First-principles data

Within DFT (PBEsol), wurtzite GaN containing 16.7 at.% lutetium relative to total cations ((0001) film, biaxial strain ε = -2%, one quasi-random cation arrangement in a Ga40Lu8N48 cell) (remark: not checked against measurements) is found to have a longitudinal bulk acoustic wave velocity along the c axis, open circuit of 6.76 km/s.